Nd2OSeF2 [P63/m] by r²SCAN shifted to the HSE06 gap => ordinary index n_o at 589 nm (E ⊥ c) 2.16, index of refraction for c-polarized light (589 nm) 2.28